First-principles data

| compound | symmetry | case | theory | electron work function [eV] |
|---|---|---|---|---|
| PdZn3 | I4/mmm | (110) surface | r2SCAN | 4.5 |
| Hf<sub>6</sub>C | P-31m, no. 162 | (10-10) facet | LDA | 3.4 |